Calculated properties

At the transition-state theory on r²SCAN+rVV10 level, the reaction O-H* + Ru(EtCp)2 → O-Ru(EtCp)* + EtCpH (Ru(EtCp)2 = bis(ethylcyclopentadienyl)ruthenium) at a full inhibitor layer of bis(dimethylamino)dimethylsilane (bound by SiMe2(NMe2)2 + H* → SiC4H12N* + C2H7N; 1.7 per nm²) on amorphous HfO2 film surface with an areal OH density of 6.7/nm² (1.19 nm² surface unit cell, gas-phase pressure of 10 Pa) (remark: not checked against measurements; a surface atom is drawn up, over an unknown barrier; an unconfirmed saddle; one patch of a glass that a learned potential made; with estimated vibrations) shows a Arrhenius activation energy of the reaction from the adsorbed state (250 °C) of 3.81 eV, a log10 of the prefactor of the reaction from the adsorbed state in s⁻¹ (250 °C) of 12.5, a log10 of the rate constant of the reaction from the adsorbed state in s⁻¹ (250 °C) of -24.2, a log10 of the reverse rate constant in s⁻¹ (250 °C) of 7.7 and a log10 of the reaction probability per collision (250 °C) of -35.9. According to r²SCAN on r²SCAN+rVV10 geometries, a free-standing (211) film of 3 cation layers cut from antipolar orthorhombic (Pbca) Hf0.5Zr0.5O2 (indexed on a 10.0 × 5.2 × 5.1 Å cell, Hf and Zr in alternate planes, bare) (remark: not checked against measurements) has a surface energy (mean of both faces) of 1.31 J/m2, an energy relative to the bulk monoclinic (P21/c) phase of 656.3 meV per cation, an energy of the crystal that it was cut from relative to the bulk monoclinic (P21/c) phase of 40.9 meV per cation and a magnitude of the difference between its faces' vacuum levels of 0.01 eV.